{"compound": "Mo", "space_group": "Im-3m, no. 229", "system": "phosphorus atoms randomly occupying molybdenum lattice sites, 12.0 defects per 100 lattice sites", "method": "LDA on PBEsol geometries", "density of states at the Fermi level [states/(eV atom)]": 0.63}
{"compound": "Pt", "space_group": "Fm-3m, no. 225", "system": "unsupported (110) film with a thickness of 1.8 nm, made, 13 ML thick", "method": "r2SCAN on rescaled PBEsol geometries", "density of states at the Fermi level [states/(eV atom)]": 1.99}